DFT results

PBE gives Sc₃SiC (P4/mbm) an enthalpy of formation of -0.69 eV atom⁻¹.